First-principles data

r²SCAN run on B2 CoAl in Pm3̄m, at 6 GPa finished: volume = 11.0 Å³ per atom
rVV10 run on triclinic CuH₄CoO₄ in P1̄ finished: volume = 8.3 Å³ per atom
PBE run on rhombohedral Na₂BiSbO₆ in R3, -1% biaxial strain in the (0001) plane finished: volume = 14.2 Å³ per atom
vdW-DF-C09 run on orthorhombic SnPbO₂ in Cmc2₁ finished: volume = 17.5 Å³ per atom